Computed values

We ran r2SCAN+rVV10 on ordered CsTaTe1.5S1.5 (C2) and found that its net spin moment is 0.0 μB per atom.

When BaRuO4 (Pnma) is calculated with r²SCAN, the mass density is 5.06 g/cc, the energy relative to the most stable decomposition products is 18 meV/atom and the cohesion energy is 5.08 eV per atom.

We ran r²SCAN on ordered Fe5Ga0.5Al2.5 (I422) and found that its V/N is 13 Å³/atom.

We ran r²SCAN on CdSc4Hf(AsO4)6 (C2) and found that its G is 77 GPa and its E is 202 GPa.

When tin ditelluride (P-3m1) is calculated with r²SCAN, the bulk modulus B is 23 GPa.

When Mg2Pa2O7 (Fd-3m) is calculated with r²SCAN, the mass density is 7.47 g/cc, the energy relative to the most stable decomposition products is 163 meV/atom and the cohesion energy is 6.66 eV per atom.

When BaLa3SbTe3 (P4/mmm) is calculated with r2SCAN+rVV10, the V/N is 36 Å³/atom.

When SbP8 (P-1) is calculated with r2SCAN+rVV10, the mass density is 3.16 g/cc, the energy relative to the most stable decomposition products is 13 meV/atom and the cohesion energy is 3.45 eV per atom.